{"formula": "gaseous SnHMe3", "case": "name: hydridotrimethyltin", "xc": "binary-encounter-Bethe (BEB) theory on Hartree-Fock orbitals with an ωB97M-V threshold", "remark": "this method missed its lab check", "peak electron-impact total ionization cross section (TICS) [Å²]": 13.6}
{"formula": "gaseous SnMe3(OiPr)", "case": "name: isopropoxotrimethyltin", "xc": "binary-encounter-Bethe (BEB) theory on G0W0 levels//ωB97X-D3(BJ)", "remark": "this method missed its lab check", "peak electron-impact total ionization cross section (TICS) [Å²]": 24.6}
{"formula": "gaseous OsS2", "case": "name: osmium disulfide", "xc": "binary-encounter-Bethe (BEB) theory on G0W0 levels//ωB97X-D3(BJ)", "remark": "not checked against measurements", "peak electron-impact total ionization cross section (TICS) [Å²]": 13.9, "peak position of the electron-impact ionization cross section [eV]": 62}
{"formula": "gaseous SnF(NH2)2", "case": "name: diamidofluorotin", "xc": "binary-encounter-Bethe (BEB) theory on G0W0 levels//ωB97X-D3(BJ)", "remark": "this method missed its lab check", "peak electron-impact total ionization cross section (TICS) [Å²]": 10.6}
{"formula": "gaseous Si(NMe2)(OMe)2", "case": "name: (dimethylamido)dimethoxosilicon", "xc": "binary-encounter-Bethe (BEB) theory on G0W0 levels//ωB97X-D3(BJ)", "remark": "this method missed its lab check", "peak electron-impact total ionization cross section (TICS) [Å²]": 21.3}
{"formula": "gaseous Al(PH3)", "case": "name: (phosphine)aluminium", "xc": "binary-encounter-Bethe (BEB) theory on Hartree-Fock orbitals with an ωB97M-V threshold", "remark": "this method missed its lab check", "peak electron-impact total ionization cross section (TICS) [Å²]": 10.5}
{"formula": "gaseous SiMe(NH2)3", "case": "name: triamino(methyl)silane", "xc": "binary-encounter-Bethe (BEB) theory on G0W0 levels//ωB97X-D3(BJ)", "remark": "this method missed its lab check", "peak electron-impact total ionization cross section (TICS) [Å²]": 15.0}
{"formula": "gaseous GeHBr2", "case": "name: dibromogermyl radical", "xc": "binary-encounter-Bethe (BEB) theory on G0W0 levels//ωB97X-D3(BJ)", "remark": "this method missed its lab check", "peak electron-impact total ionization cross section (TICS) [Å²]": 12.7}